Crystal & Space group & Method & Remark & Mixing enthalpy with respect to F$\bar{4}$3m MgCoSb and F$\bar{4}$3m MgPtSb [meV atom⁻¹] \\
\hline
CoMg$_2$PtSb$_2$ & No. 115 & LDA & doubtful: it includes the strain energy of another functional's geometry & -4.444 \\